Compound & Space group & System & Method & Remark & Result \\
\hline
Al$_{2}$Pt & Fm-3m & fluorite-type structure, at 2 GPa hydrostatic tension, shear on (001) along [110] with other stresses relaxed, stress and strain relative to the dilated state & r2SCAN & past the first instability in r2SCAN & minimum eigenvalue of the acoustic tensor at 14% shear strain 1.8 GPa; minimum eigenvalue of the acoustic tensor at 17.5% shear strain -14.9 GPa; minimum eigenvalue of the acoustic tensor at 28% shear strain -15.9 GPa; minimum eigenvalue of the acoustic tensor at 42% shear strain -19.2 GPa \\
IrSi & Pnma & isostructural with MnP, axes chosen so that b < a < c, pulled parallel to [100], only the axial stress nonzero & r2SCAN & - & effective elastic modulus of the slowest sound wave at tensile strain ε = 5.6% 32.9 GPa \\
CeO2 & Fm-3m & fluorite-type structure, in tension along [100], other stresses relaxed & r2SCAN & run without spin, though a magnetic state lies lower at the highest stress & effective elastic modulus of the slowest sound wave at tensile strain ε = 5% 32.1 GPa \\
LiTaO3 & R3c & LiNbO3-type structure, in biaxial tension in (0001), equal strains in the plane, free along its normal & r2SCAN & past the first instability in r2SCAN & smallest elastic wave modulus when biaxially strained by 8% -151.3 GPa \\
NbAl3 & I4/mmm & D022 structure, under a constant hydrostatic tension of 2 GPa, in tension along [100], other stresses relaxed, stress and strain counted from the hydrostatic state & r2SCAN & - & effective elastic modulus of the slowest sound wave at tensile strain ε = 10% 53.0 GPa; effective elastic modulus of the slowest sound wave at tensile strain ε = 12.5% 35.7 GPa \\
RhSi & P2$_{1}$3 & B20 structure, relaxed shear on (001) along [100] & r2SCAN & - & minimum eigenvalue of the acoustic tensor at 15.8% shear strain 9.2 GPa \\
Mo$_{3}$Si & Pm-3n & Cr$_{3}$Si-type phase, under pure shear stress on (001) along [010] & r2SCAN & past the first instability in r2SCAN & minimum eigenvalue of the acoustic tensor at 31.5% shear strain 19.1 GPa \\
TaC & Fm-3m & under [111] uniaxial tensile stress & r2SCAN & - & effective elastic modulus of the slowest sound wave at tensile strain ε = 10% 133.8 GPa \\
HfB$_{2}$ & P6/mmm & AlB$_{2}$-type phase, under pure shear stress on (0001) along [1-100] & r2SCAN & - & minimum eigenvalue of the acoustic tensor at 14% shear strain 131.1 GPa; minimum eigenvalue of the acoustic tensor at 21% shear strain 61.9 GPa \\
Co & P63/mmc & in shear on (0001) along [2-1-10], other stresses relaxed & PBEsol & - & minimum eigenvalue of the acoustic tensor at 10.5% shear strain 4.8 GPa \\
MoS$_{2}$ & P6$_{3}$/mmc & 2H, (0001)[1-100] shear, all other stress components relaxed & r²SCAN+rVV10 & - & minimum eigenvalue of the acoustic tensor at 4.4% shear strain 5.0 GPa \\
Si$_{3}$N$_{4}$ & P31c & α-Si$_{3}$N$_{4}$ prototype, [-12-10] shear on (0001), all other stresses held at zero & r2SCAN & the indices depend on the axes' setting, which may be turned 180° about c from the usual one & minimum eigenvalue of the acoustic tensor at 29.8% shear strain 3.0 GPa \\
CoSi$_{2}$ & Fm-3m & fluorite structure, (110)[001] shear, other stress components relaxed & r2SCAN & the structure may change to another form before the highest stress; past the first instability in r2SCAN & minimum eigenvalue of the acoustic tensor at 14.9% shear strain -1.4 GPa; minimum eigenvalue of the acoustic tensor at 17.5% shear strain 2.4 GPa; minimum eigenvalue of the acoustic tensor at 35% shear strain -33.2 GPa \\
HfO2 & Pca21 & polar orthorhombic structure, axes b < c < a, in tension along [001], other stresses relaxed & r2SCAN & - & effective elastic modulus of the slowest sound wave at tensile strain ε = 8.8% 27.9 GPa \\
ScAl$_{3}$ & Pm-3m & AuCu₃-type structure, shear strain on (001) in [100], with all other stresses allowed to relax & r2SCAN & past the first instability in r2SCAN & minimum eigenvalue of the acoustic tensor at 24.5% shear strain 7.4 GPa; minimum eigenvalue of the acoustic tensor at 28% shear strain 3.9 GPa \\
TiAl & P4/mmm & L10 structure, in compression along [001], other stresses relaxed & r2SCAN & - & minimum Christoffel stiffness over all directions and polarizations (8% strain in compression) 31.5 GPa; minimum Christoffel stiffness over all directions and polarizations (10% strain in compression) 25.7 GPa \\
CuBe & Pm-3m & in tension along [110], other stresses relaxed & r2SCAN & past the first instability in r2SCAN & effective elastic modulus of the slowest sound wave at tensile strain ε = 7.5% 10.0 GPa; effective elastic modulus of the slowest sound wave at tensile strain ε = 12.5% -19.0 GPa; effective elastic modulus of the slowest sound wave at tensile strain ε = 20% -22.0 GPa \\